Simulation summary

- Ag [Fm-3m], Ir on Ag's site at the coherent twin boundary on (111): PBEsol on rescaled r2SCAN geometries (VASP) (remark: not checked against measurements) E_seg at the site nearest the fault plane, negative for binding 0.042 eV, E_seg at the most stable site near the fault, negative for binding 0.024 eV
- hexagonal cadmium(II) selenide [P63mc], Li substituting for Cd at the I2 intrinsic stacking fault on (0001), q = -1: HSE06 on r2SCAN geometries (VASP) (remark: not checked against measurements; uncertain by about 0.01 eV from the potential step across the fault) dopant segregation energy at the site closest to the fault plane, taken from the side of the polar fault with the lower dopant energy, negative values meaning segregation is favored 0.021 eV, dopant segregation energy at the most favorable site near the fault, taken from the side of the polar fault with the lower dopant energy, negative values meaning segregation is favored 0.004 eV